Calculated properties

At the r²SCAN level, Ia-3 In₂O₃ with 9.5×10²⁰ La atoms/cm³ occupying 3.12% of the In positions (periodic array of neutral dopants, site beside 6 O, at the undoped r2SCAN lattice, a competing form, moved to the site beside 6 O, site symmetry -3) (remark: not checked against measurements) shows an energy relative to the preferred form with site symmetry 2 of 0.02 eV, an average La nearest-neighbor distance of 2.376 Å and a La displacement from the substitutional site of 0.00 Å.